Compound  Space group  Theory  V/N [Å^3/atom]
CuKS2Zn  I-4m2  r2SCAN+rVV10  20